DFT results

When an O atom (bonded to 1 In and 2 Ga; 2.91 Å from the defect) at an O vacancy (charge 0; the missing O was bonded to 2 In and 1 Ga; nearest metals Ga at 1.7 Å, In at 1.9 Å, In at 2.7 Å, In at 3.5 Å and In at 3.6 Å) in InGaZnO4 (amorphous) is calculated with HSE06 on r2SCAN geometries (remark: such values missed their lab check; a learned potential made the glass), the C_Q(¹⁷O) is 5.02 MHz.